Calculations on Cu$_3$Zr$_2$Si (R-3m, #166) with N12 (remark: doubtful: a missing or small moment may come from starting with too little spin, or none) yield a DOS within ~0.2 eV of E$_F$ of 1.251 states/eV per atom, a spin polarization around the Fermi energy of 0.68 % and a max. atomic spin moment m$_s$ of 0.032 μB.